DFT results

DFT (PBE) run on YInP2 [R-3m], (11-20) surface, 8.0 Å film finished: EA = 3.87 eV
HSE06 hybrid DFT run on BaMg2Bi2 [P-3m1], In substituting for Mg, under +1.5% of biaxial strain in the (0001) plane, 16.7% In finished: calculated gap between the highest occupied and lowest unoccupied levels = 0.000 eV